First-principles data

When a dilute P impurity in cobalt monoboride [Pnma] is calculated with r²SCAN, the heat of solution of P on B's site is 0.66 eV, the heat of solution of P on B's site at saturation is 1.71 eV, the change of volume by one atom of P on B's site is 6.4 Å³ and the binding energy of P on B's site with a vacancy is 1.29 eV.